wurtzite ZnO, $\mathrm{P_{Zn}}$, direction-averaged, q = +3, n$_{def}$ = 1e20 cm⁻³, carrier-phonon scattering not included by HSE06 (partly with r2SCAN force constants) + T-matrix and Boltzmann transport (remark: the same calculation in r2SCAN missed its lab check on dopants that give free carriers; the defect's scattering is probably a little low) → reduction of the lattice thermal conductivity at 300 K 56 %, added thermal resistivity at 300 K 23 m K/kW
monoclinic HfO2 (space group P21/c), La on Hf's site, charge 0, spin 1/2, about C1 symmetry, nucleus: O with 2 Hf at 2.04 to 2.10 Å, 1 O at 2.10 Å and 1 La at 2.36 Å, with the most spin by r2SCAN on HSE06 geometries (remark: in a test radical the isotropic part was over 25% off the all-electron value) → isotropic ¹⁷O hyperfine coupling a -76.9 MHz, axial ¹⁷O hyperfine coupling b (A∥ = a + 2b) -76.7 MHz
adsorbed CHC(C)C on Ru(10$\bar{1}$5) by optB88-vdW//rev-vdW-DF2 (remark: the same calculation in rev-vdW-DF2 missed its lab check) → formation energy (against CH4(g) and H2(g)) 5.34 eV
bare TiN(100), reaction TiCl4 → TiCl3* + Cl* at a full inhibitor layer of bis(dimethylamino)dimethylsilane (bound by SiMe2(NMe2)2 → SiC4H12N* + C2H6N*; 1.1 per nm²), 1.78 nm² cell by r2SCAN+rVV10 → Bader charge of the reacting Cl atom at the transition state -0.73 e
aqueous [W(OH)2(H2O)4]²⁺, octahedral, triplet by ωB97M-V/SMD//B3LYP-D4 with no outer waters → HOMO energy -8.588 eV, LUMO energy (may be a diffuse state) 0.162 eV, continuum solvation energy -1034.5 kJ/mol, dipole moment (about the center of mass) 14.24 D
HfZrO4 (space group Pc), vacancy of O, on the O site with 2 Hf + 2 Zr neighbours at a mean 2.19 Å, net spin 1 μB at charge -1 and 0 μB at charge -2 by r²SCAN (remark: one charge would lose its carrier to a band; the host also self-traps holes; such values missed their lab check) → emission width at 0 K (hole capture at charge -2) 0.46 eV
(0001)-oriented WZ AlN between two shorted SrNbO$_{3}$(001) electrodes terminated by NbO$_{2}$ planes, 8 cation monolayers, cubic SrNbO$_{3}$ perovskite epitaxially strained to the film, atomically sharp interfaces, single domain by PBEsol on r2SCAN+rVV10 geometries (remark: not checked against measurements; the electrode is strained by up to 5.7%; an electrode reconstructed) → out-of-plane electric field in the film (negative if it opposes the polarization) -2.0 MV/cm
gas-phase dissociative ionization e⁻ + CoCp(CO)2 → Co(CO)2 + Cp⁺ + 2 e⁻ by B2GP-PLYP-D3(BJ)//ωB97X-D3(BJ) (remark: not checked against measurements; spin-contaminated) → thermochemical threshold energy at 0 K 12.01 eV
CH$_{3}$CH$_{2}$CH$_{2}$CH$_{2}$(ads) → CH$_{3}$CH$_{2}$CH$_{2}$CH(ads) + H(ads) on the Ni(111) surface by RPBE//rev-vdW-DF2 (remark: not checked against measurements) → reaction energy (each species adsorbed separately) -0.27 eV
wurtzite-structure GaN containing 4.17 at.% calcium and 4.17 at.% hafnium relative to total cations, 0 GPa, Ga$_{44}$Ca$_{2}$Hf$_{2}$N$_{48}$ quasirandom supercell, single configuration, one polar domain by GGA-PBEsol (remark: the same calculation in r2SCAN+rVV10 missed its lab check) → piezoelectric constant d33 4.2 pm/V, piezoelectric constant d31 -2.0 pm/V, piezoelectric constant d15 -3.6 pm/V, piezoelectric constant d33,f of a clamped film (along c) 2.94 pm/V
amorphous SiO$_{2}$ with 4.1×10¹⁴ OH/cm², HfCl4 adsorbed on a full inhibitor layer of 1,3-dimethylimidazol-2-ylidene (bound by IMe + H* → C5H9N2*; 0.7 per nm²), surface cell area 1.45 nm² by transition-state theory on rev-vdW-DF2//r2SCAN+rVV10 (remark: not checked against measurements; one patch of a glass that a learned potential made; the slab has a lower form; with estimated vibrations) → Arrhenius activation energy of molecular desorption (250 °C) 1.98 eV, log10 of the rate constant of molecular desorption in s⁻¹ (150 °C) -5.6, log10 of the rate constant of molecular desorption in s⁻¹ (250 °C) -1.1, log10 of the rate constant of molecular desorption in s⁻¹ (350 °C) 2.0
gas-phase ligand-exchange reaction MoF$_{6}$ + SiH(CH$_{3}$)$_{3}$ → MoHF$_{5}$ + SiF(CH$_{3}$)$_{3}$ by ωB97X-D3(BJ) → activation entropy at 298 K and 1 bar (from separated reactants, singlet path) -163.2 J/(mol K), zero-point contribution to the activation enthalpy (from separated reactants, singlet path) 7.3 kJ/mol
β-ZrF4(100), reaction ZrH3* + F* + SiH4(g) → ZrH4* + SiH3F(g) at a top Zr atom (originally bonded to 6 F), 1.54 nm² cell by rev-vdW-DF2//r2SCAN+rVV10 (remark: not checked against measurements) → reaction energy of the ligand's uptake 1.07 eV
rutile CoF$_{2}$ by r2SCAN+rVV10//rev-vdW-DF2 (remark: not checked against measurements; open d shells are described poorly without a U) → harmonic enthalpy of formation at 298 K (from solid Co and F2 gas at 1 bar) -2.292 eV/atom
O vacancy with 2 added H atoms near the amorphous Al$_{2}$O$_{3}$/amorphous InGa$_{3}$Zn$_{2}$O$_{8}$ interface, 5.2 angstroms inside the Al$_{2}$O$_{3}$ (amorphous) from interface 1 by r²SCAN (remark: one site in one model; a lower structure may be missing; not checked against measurements) → binding energy (positive if bound) relative to 2 free H atoms (charge +2 before and after) 5.98 eV, binding energy (positive if bound) relative to 2 free H atoms (Fermi level at the CBM of amorphous InGa3Zn2O8) 5.98 eV
PbHfO$_{3}$ in its perovskite form, SG R3c, σ$_{ij}$ = 0, pseudocubic a ≤ b ≤ c by LDA (remark: not checked against measurements) → mean polar displacement of Hf along a 0.101 Å, mean polar displacement of Hf along b 0.101 Å, mean polar displacement of Hf along c 0.101 Å